Simulation summary

crystal & space group & functional & remark & result \\
\hline
NaYBi2O6 & R3 & PBEsol & - & harmonic average of the effective mass of holes over crystal directions 1.478 mₑ; Voigt–Reuss–Hill shear modulus 43.50 GPa; VRH Young's modulus 114.1 GPa; single-crystal elastic constant C11 182.7 GPa; single-crystal elastic constant C12 91.64 GPa \\
MgSrRb2Sb2 & #115 & PBEsol & doubtful & harmonic average of the effective mass of holes over crystal directions 2.444 mₑ \\
CsScSe2 & P-3m1 & TASK & - & harmonic average of the effective mass of holes over crystal directions 0.489 mₑ \\
Na2Li3InO4 & C2 & PBEsol & doubtful & harmonic average of the effective mass of holes over crystal directions 1.567 mₑ \\
Ca4NPTe & #63 & SOGGA11 & - & harmonic average of the effective mass of holes over crystal directions 0.348 mₑ \\
MgWO4 (magnesium wolframate) & #63 & LDA & - & harmonic average of the effective mass of holes over crystal directions 1.431 mₑ \\
Sc2H2IBr3 & #156 & r2SCAN+D3(BJ) & - & harmonic average of the effective mass of holes over crystal directions 1.209 mₑ \\
KLuRuH6 & F-43m & PBEsol+SOC & doubtful & harmonic average of the effective mass of holes over crystal directions 6.063 mₑ \\